First-principles data

Compound	Case	Functional	Cutoff frequency for 50% of the phonon heat transport [cm-1]	Cutoff frequency for 90% of the phonon heat transport [cm-1]
FeSi-type CoSi	temp. 300 K	DFT-r2SCAN	127	243